amorphous SiO2 surface with an OH density of 4.1 nm⁻², reaction OH* + PhCOOH → C7H5O2* + H2O (PhCOOH = benzoic acid), 1.45 nm² cell, gas at 10 Pa / transition-state theory on ωB97M-V//r2SCAN+rVV10 (remark: not checked against measurements; one patch of a glass that a learned potential made; the slab has a lower form; with estimated vibrations) / Ea,des of the gaseous product at 250 °C (Arrhenius): 0.53 eV / log10 k_des (k_des in s⁻¹) for the gaseous product at 250 °C: 10.2
β-Si3N4(0001) terminated with 6.0 Cl/nm² and 6.0 NH/nm², reaction Cl* + aniline → NHPh* + HCl, 1.50 nm² cell, gas at 10 Pa / transition-state theory on r2SCAN+rVV10 (remark: not checked against measurements) / Ea,des of the gaseous product at 250 °C (Arrhenius): 0.23 eV / log10(A_des / s⁻¹) for the gaseous product at 250 °C: 14.3 / log10 k_des (k_des in s⁻¹) for the gaseous product at 250 °C: 12.1